Calculated properties

* Nb6SnBi (Pm-3, No. 200): r²SCAN elastic constant C11 268 GPa, elastic constant C12 120 GPa, elastic constant C44 42.4 GPa